Within rev-vdW-DF2, the band of the Si-O stretch of OH bonded to Si (mixed with the bend of OH bonded to Si; motion of the slab's own bonds; 5 modes per cell) at the reacting site before the step O-H* + GaMe3 → O-GaMe2* + CH4 on hydroxylated (101) face of α-cristobalite SiO₂ with 4.9 OH nm⁻² present as single silanols (lateral cell size 1.6 nm²) is found to have a mean bond distance of the stretching bonds of 1.644 Å.